At the GFN1-xTB (tight binding) level, In3Al2NAs4 [R3m] shows a volume of 22 Å³ per atom.

According to rigid-ion Morse (force field), BaSrZrTiO6 [Pmm2] (-1.5% uniaxial strain parallel to [001]) (remark: doubtful) has a volume of 13 Å³ per atom.

At the PBEsol level, Li2TaSbO6 [R3] shows a volume of 11 Å³ per atom.

At the PBE level, ordered Al0.5Ga0.5As [P-4m2] (biaxially strained by +1.6% in the (001) plane, cell otherwise fixed) shows a theoretical smallest direct gap of 0.570 eV.

At the PET-MAD-S 1.6 (machine-learned potential) level, WMo3N4 [P-3m1] (-1% uniaxial strain along [1-100]) shows an energy relative to the unstrained cell of 1.134 meV/atom and a uniaxial stress, positive in tension of -3.609 GPa.

At the PBEsol level, Ti5Nb2N7 [C2/m] (C2/m configuration, 33% heteroatomic pairs) (remark: doubtful: it includes the strain energy of another functional's geometry) shows an energy of formation of -1.7 eV per atom.

At the PBE+D3 level, ordered GaTe0.75S0.25 [P3m1] shows an energy of formation of -0.4 eV per atom.

According to HSE06, AlBN2 [P-4m2] ([100]–[001] shear strain: +2.4%) has a theoretical smallest direct gap of 4.388 eV.